Computed values

When the reaction CH3OH* → CH3* + OH* on Ru(0001) precovered with 1.3 cod per nm² (1.59 nm² cell, cod: 1,5-cyclooctadiene) is calculated with RPBE//rev-vdW-DF2, the intrinsic activation energy of the surface step, from the adsorbed reactant is 1.60 eV, the activation energy of the reverse reaction from the separately adsorbed products is 1.97 eV and the transition-state energy relative to the gas-phase reactant is 1.63 eV.
When the reaction H2O2* → OOH* + H* on Rh(111) precovered with 11.9 O per nm² (1.01 nm² cell) is calculated with optB88-vdW//rev-vdW-DF2 (remark: the same calculation in rev-vdW-DF2 missed its lab check on clean surfaces' barriers), the intrinsic activation energy of the surface step, from the adsorbed reactant is 1.19 eV and the transition-state energy relative to the gas-phase reactant is 0.45 eV.
When the reaction Ir(EtCp)(chd)* → Ir(cyclo[CH2CHCHCHCHCH])(EtCp)* + H* on Ir(111) precovered with 5.6 CO per nm² (1.61 nm² cell, chd: 1,3-cyclohexadiene) is calculated with optB88-vdW//rev-vdW-DF2 (remark: the same calculation in rev-vdW-DF2 missed its lab check on clean surfaces' barriers), the intrinsic activation energy of the surface step, from the adsorbed reactant is 0.70 eV and the change in transition-state energy from the clean surface, with both energies relative to the gas is 0.16 eV.
We ran rev-vdW-DF2 on the surface reaction CH3CCHC(CH2)O_ads → CH2CCHC(CH2)O_ads + H_ads on NiSi(010) terminated by both Ni and Si atoms (axis convention b < a < c) (remark: this method missed its lab check) and found that its intrinsic activation energy of the surface step, from the adsorbed reactant is 0.92 eV.
We ran rev-vdW-DF2 on the reaction N2O* → N2* + O* on Mo(110) precovered with 2.3 (EtCp) per nm² (1.75 nm² cell) (remark: this method missed its lab check on clean surfaces' barriers; an adsorbed state may be short-lived; it may split as it lands) and found that its intrinsic activation energy of the surface step, from the adsorbed reactant is 0.06 eV.
When the reaction Si2Cl6* → 2 SiCl3* on Si-terminated CoSi2(111) precovered with 3.4 (Cp) per nm² (1.49 nm² cell) is calculated with optB88-vdW//rev-vdW-DF2 (remark: the same calculation in rev-vdW-DF2 missed its lab check on clean surfaces' barriers; the layer rearranges into a higher form than its reference, and a lower one may exist; the search may have missed a lower arrangement of the layer; the barrier may be too low, as DFT didn't follow the whole path; DFT didn't follow the whole path), the intrinsic activation energy of the surface step, from the adsorbed reactant is 2.98 eV and the transition-state energy relative to the gas-phase reactant is 2.19 eV.
When the reaction PH2* → PH* + H* on Mo/Si-terminated tetragonal MoSi2(110) is calculated with r²SCAN+rVV10//rev-vdW-DF2 (remark: the same calculation in rev-vdW-DF2 missed its lab check; the saddle is mainly another motion than the bond's breaking), the intrinsic activation energy of the surface step, from the adsorbed reactant is 0.65 eV.